DFT results

[rev-vdW-DF2] WBr adsorbed on Si-terminated tetragonal WSi2(112) precovered with 14.5 Si per nm², 1.24 nm² cell (remark: this method missed its lab check on clean surfaces; the surface itself rearranges; the layer rearranges into a lower form than its reference; the search may have missed a lower arrangement of the layer): formation energy referenced to solid W and gas-phase HBr and H2 = -0.84 eV, ΔE_ads relative to the clean surface (positive = weaker adsorption) = 0.30 eV
[HSE06 (relaxed in HSE06)] interstitial Cl in amorphous In-Ga-Zn oxide (In:Ga:Zn = 3:2:1), mean over sites, Fermi level at the conduction band minimum, against ½Cl2 (remark: a learned potential made the glass; not checked against measurements): formation energy of the defect in the -1 charge state = -0.58 eV
[DFT-HSE06] vacant As site close to the coherent, pseudomorphic Al0.25Ga0.75As/GaAs(001) interface, 2.1 Å into the Al0.25Ga0.75As from interface 1, at a site bonded to 1 Al + 3 Ga, Fermi level at the VBM of GaAs, against grey As (remark: one site in one model; not converged with the cell's size; not checked against measurements): formation energy, charge state -1 = 4.45 eV, formation energy, charge state -2 = 5.60 eV, formation energy, charge state -3 = 6.67 eV
[optB88-vdW//rev-vdW-DF2] CHOH adsorbed on Al/Ru-terminated RuAl(110) (remark: the same calculation in rev-vdW-DF2 missed its lab check): reaction energy to form it from the gases CH4, H2O and H2 = 0.98 eV
[optB88-vdW//rev-vdW-DF2] CH3CNHCH(ads) on CoSi2(110) with Co/Si termination (remark: the same calculation in rev-vdW-DF2 missed its lab check): reaction energy to form it from the gases CH4, NH3 and H2 = 2.89 eV
[HISS] gallium vacancy in the vicinity of the interface between a pseudomorphic Al0.25Ga0.75N layer and GaN(0001), 1.0 Å into the Al0.25Ga0.75N from interface 2, the N face, (000-1), of GaN against Al0.25Ga0.75N, at a site bonded to 4 N, Fermi level at the VBM of GaN, against α-Ga (remark: one site in one model; the defect moves or rebonds away from this site; not converged with the cell's size; a hybrid's energy for a metal is a doubtful reference; not checked against measurements): formation energy, charge state +3 = 5.12 eV
[RPBE//rev-vdW-DF2] CH2CH2I adsorbed on Ru(0001) with an Cl precoverage of 5.9 nm⁻², simulation cell of 1.02 nm² in the surface plane (remark: the same calculation in rev-vdW-DF2 missed its lab check on clean surfaces): reaction energy to form it from the gases CH4, HI and H2 = 2.73 eV
[rev-vdW-DF2] SiHI2 adsorbed on Si/Ti-terminated C54-TiSi2(131) (axes a < b < c) (remark: this method missed its lab check; some starts fell apart, so it may be short-lived): reaction energy to form it from the gases HI, SiH4 and H2 = -3.91 eV
[optB88-vdW//rev-vdW-DF2] HCO/Rh(111) with 1.3 acac nm⁻² preadsorbed, 1.57 nm² cell, acac: acetylacetonate (remark: the same calculation in rev-vdW-DF2 missed its lab check on clean surfaces): reaction energy to form it from the gases CH4, H2O and H2 = 1.13 eV
[HISS] C on Si's site near the interface of nitrided SiO2 on the polar faces of 4H-SiC, 3.2 Å into the 4H-SiC from interface 1, the Si face, (0001), of 4H-SiC against nitrided SiO2, at a site bonded to 4 C, Fermi level at the VBM of 4H-SiC, against graphite and Si (remark: one site in one model; not checked against measurements): formation energy, charge state +1 = 3.89 eV, formation energy, charge state 0 = 4.74 eV, formation energy, charge state -1 = 7.77 eV
[DFT-HSE06] Ga-site vacancy close to the interface of SiO2 on the polar Al0.25Ga0.75N faces, 5.8 Å into the Al0.25Ga0.75N from interface 1, the metal face, (0001), of Al0.25Ga0.75N against SiO2, at a site bonded to 4 N, Fermi level at the VBM of Al0.25Ga0.75N, against α-Ga (remark: one site in one model; a broken-symmetry spin state; a hybrid's energy for a metal is a doubtful reference; not checked against measurements): formation energy, charge state +1 = 6.98 eV, formation energy, charge state 0 = 7.62 eV
[r²SCAN+rVV10//rev-vdW-DF2] CCCH2O* on Ir(100) (remark: the same calculation in rev-vdW-DF2 missed its lab check): reaction energy to form it from the gases CH4, H2O and H2 = 3.59 eV